Calculated properties

compound; symmetry; system; theory; remark; result
Σ33 [1-10](554) symmetrical tilt grain boundary in body-centered cubic tantalum; -; -; r2SCAN meta-GGA; not checked against measurements; work of separation 4.36 J/m²
a-GaZnO (Ga:Zn = 1:2); -; Zn atom (bonded to 4 O at 1.97 to 2.06 Å), pristine structure from quench run 2; r2SCAN meta-GGA; "such values missed their lab check; a learned potential made the glass"; "quadrupole coupling C_Q of ⁶⁷Zn 16.6 MHz; field-gradient asymmetry η 0.85"
CH2CNH adsorbed on the Si-terminated NiSi2(111) surface; -; -; rev-vdW-DF2; -; "zero-point energy change on adsorption 0.09 eV; net Bader charge on the adsorbate -1.83 e; work function change on adsorption (one adsorbate per 1.15 nm²) -0.44 eV; highest harmonic wavenumber of the adsorbate 3378 cm-1"
(-111) facet of monoclinic HfO2 hydroxylated to 2.3 terminal and 2.3 bridging OH sites per nm²; -; "band of the symmetric N-C stretch of CH3 bonded to N (mixed with the rock of CH3 bonded to N; one mode per cell) at the reacting site after the step O-H* + SiMe2(NMe2)2 → O-SiMe2(NMe2)* + HNMe2, A_cell = 1.3 nm²"; GGA-PBEsol; "not checked against measurements; the product may have lower forms; rough, from few k-points"; infrared intensity (per cell, summed over both in-plane directions) 63 km/mol
titanium nitride; Fm-3m, no. 225; vacancy-mediated migration of cobalt, replacing titanium, with a titanium-site vacancy as its partner; PBEsol on r2SCAN geometries; the same calculation in r2SCAN missed its lab check; activation energy of diffusion at a fixed vacancy concentration 3.07 eV
a-InGaO (In:Ga = 1:1); -; O atom (of those within 4 Å) whose 1s level changes most at an O vacancy (charge +2); HSE06 on r2SCAN geometries; "such values missed their lab check; a learned potential made the glass; some sites include a lasting rearrangement of the glass"; "size of the quadrupole coupling C_Q of ¹⁷O (mean over 16 sites) 4.32 MHz; size of the quadrupole coupling C_Q of ¹⁷O (lowest of 16 sites) 1.88 MHz; size of the quadrupole coupling C_Q of ¹⁷O (highest of 16 sites) 6.56 MHz; scatter (1σ) of the size of the quadrupole coupling C_Q of ¹⁷O (over 16 sites) 1.45 MHz; size of the quadrupole coupling C_Q of ¹⁷O (mean over the 4 sites where it's bonded to 2 In and 1 Ga) 5.04 MHz; size of the quadrupole coupling C_Q of ¹⁷O (mean over the 6 sites where it's bonded to 1 In and 2 Ga) 4.71 MHz"
β-Si3N4 (0001) facet functionalized with NH2 at 6.0/nm² and NH at 6.0/nm²; -; "C atom (in C6H18N3Zr; bonded to 3 H and N; one of 6 alike) of the adsorbed product of the step N-H* + Zr(NMe2)4 → N-Zr(NMe2)3* + HNMe2, surface coverage 0.67 nm⁻²"; HSE06 ΔSCF on r2SCAN+rVV10 geometries; "not checked against measurements; the product may have lower forms"; core-level C 1s binding-energy shift (relative to C bonded to 3 H and N in gaseous Zr(NMe2)4) -1.83 eV
hydroxylated α-Al2O3(0001) with a bridging OH density of 15.3 nm⁻²; -; gain peak (mostly the O-H stretch of OH bonded to two Al) in the infrared difference spectrum (after less before, reacting groups only, field normal to the surface, 20 cm-1 line width) of the step O-H* + SiH3(NSi2H6) → O-SiH3* + disilazane, A_cell = 1.4 nm²; r2SCAN+rVV10; "not checked against measurements; the product may have lower forms"; infrared intensity gained (per cell, as that of one line of the same height) 52 km/mol
a single F adatom on bare β-Mo2N(001); -; -; RPBE; the same calculation in r2SCAN+rVV10 missed its lab check on barriers; hopping diffusion barrier in the easiest direction 0.405 eV
gas-phase reaction TeH(tBu) → TeH2 + Me2C=CH2; -; -; transition-state theory on ωB97M-V//PBE0-D3(BJ); "not checked against measurements; spin-contaminated"; "log10 of the high-pressure rate constant in s⁻¹ (200 °C) -8.0; log10 of the high-pressure rate constant in s⁻¹ (300 °C) -4.1; log10 of the high-pressure rate constant in s⁻¹ (400 °C) -1.3"
cyclo[CH2CH2CH2CHCH] surface species on rhodium (211); -; -; rev-vdW-DF2; this method missed its lab check on binding energies; "harmonic free energy of adsorption at 10 Pa (200 °C) -0.59 eV; harmonic free energy of adsorption at 10 Pa (300 °C) -0.33 eV; harmonic free energy of adsorption at 10 Pa (400 °C) -0.06 eV"
amorphous InGaZnO4; -; "O atom (bonded to 1 In and 2 Ga; 2.78 Å from the defect) at an O vacancy holding one H (charge +1; as H on metal; the missing O was bonded to 2 Ga and 1 Zn; nearest metals Ga at 1.8 Å, Zn at 1.8 Å, Ga at 2.9 Å, Zn at 3.8 Å and Ga at 3.9 Å)"; r2SCAN meta-GGA; "not checked against measurements; a learned potential made the glass; without the cell's charged background, about 0.2 eV higher per unit of positive charge; with the core hole its sign may differ"; "initial-state O 1s binding-energy shift (relative to its element's mean in the defect-free film) 0.35 eV; initial-state O 1s binding-energy shift (relative to the same atom without the defect) 0.04 eV"
gaseous V(NH2); -; name: amidovanadium; B2GP-PLYP-D3(BJ)//ωB97X-D3(BJ); the triplet is spin-contaminated, so the true gap may differ much; electronic energy of the triplet relative to the quintet 0.48 eV
third transition state in the aqueous cleavage of the Si-Si bond of SiH(OH)-Si on an edge of a ten-atom cage cut from silicon and capped with H, as on a (100) face (a cluster model of silicon) by OH⁻; -; "3 further explicit waters, etchant at 1 mol/L, associative path; at this point: H transfer"; B3LYP-D4/C-PCM; -; "Si-Si distance (bond to the leaving group) 4.170 Å; magnitude of the imaginary frequency 1566 cm-1"
otherwise clean Si0.5Ge0.5(001)-(2×1) coherently strained to Si (−2.0% strain); -; reaction Cl* + H* → HCl(g) (recombinative desorption) at the two atoms of one dimer (Ge-Cl and Ge-H), lateral cell area of 2.36 nm²; r2SCAN+rVV10; "one random arrangement of the alloy; the reference surface relaxed to a lower form"; "Cl-H distance at the transition state (a bond that the reaction forms) 1.46 Å; Ge-H distance at the transition state (a bond that the reaction breaks) 1.99 Å; Ge-Cl distance at the transition state (a bond that the reaction breaks) 2.55 Å; lower bound on the transition state's imaginary frequency 248 cm-1"
surface reaction SiHOH_ads → OH_ads + SiH_ads on Mo5Si3(110), Si termination; -; -; harmonic transition-state theory on r2SCAN+rVV10//rev-vdW-DF2; the same calculation in rev-vdW-DF2 missed its lab check on barriers; "log10 of the forward rate constant in s⁻¹ (200 °C) 2.7; log10 of the forward rate constant in s⁻¹ (300 °C) 4.3; log10 of the forward rate constant in s⁻¹ (400 °C) 5.4; log10 of the backward rate constant in s⁻¹ (300 °C, per site at unit coverages) 5.3"